formula & space group & theory & magnetic moment [μB per atom] \\
\hline
Ca2HgZnTe4 & I-42m, #121 & r2SCAN & 0.00 \\
Ta3Se2 & I4/mmm, #139 & rev-vdW-DF2 & 0.00 \\
Ba2Cu2Cd2S5 & C2/m, #12 & r2SCAN+rVV10 & 0.00 \\
Zr2IrGa8 & P4/mmm, #123 & r2SCAN & 0.00 \\
Mg7CrO2(O2)7 & P1, #1 & r2SCAN & 0.00 \\
BiAl(BO3)2 & R-3, #148 & r2SCAN+rVV10 & 0.00 \\
Mg16Sn16BiAs16P15 & C2 & HSEsol & 0.00 \\
Na6GaAs3 & P21/c, #14 & r2SCAN+rVV10 & 0.00 \\
GdThSb2 & R-3m & r2SCAN+rVV10 & 0.00 \\
KSrBi2 & C2/m, #12 & r2SCAN & 0.00 \\
Nb2V2C3 & C2/m, #12 & r2SCAN & 0.00 \\
Zn16ZrGe8Si7N32 & P1 & r2SCANh & 0.00 \\